Simulation summary

| Compound | Space group | Case | Functional | Remark | Result |
|---|---|---|---|---|---|
| Ga6InAsSb6 | P1 | neutral V_{Ga} (site 3 of 6), 42-atom host supercell | r2SCAN+D3(BJ) | doubtful: the moment doesn't fit the electron count, so bands are partly filled on this k-mesh | net spin moment of the cell 0.777 μB; largest spin moment on one atom 0.148 μB |
| BiInAu | C2/m | - | GGA-PBEsol | - | density of states within about 0.4 eV of the Fermi level 0.373 states/eV per atom; shear modulus (Hill average) 14.70 GPa; Young's modulus (Hill average) 40.86 GPa; Poisson's ratio (Hill average) 0.390; longitudinal speed of sound in a polycrystal 2.696 km/s; transverse speed of sound in a polycrystal 1.145 km/s |
| (110) CuRh3Sc4 surface | P4/mmm | 9.0 Å slab | HSE | doubtful: it includes the strain energy of another functional's geometry | surface energy 1.64 J/m² |
| (110) Mo3Nb2Ti surface | P4/mmm | 9.0 Å slab | HSE03 | - | work function 4.56 eV |